Computed values

crystal & symmetry & system & functional & remark & highest optical phonon frequency at Γ [1/cm] \\
\hline
BaMgPd$_2$Zn$_2$ & No. 164 & -0.5% biaxial strain in the (11-20) plane & DFT-r2SCAN & without LO-TO splitting & 241 \\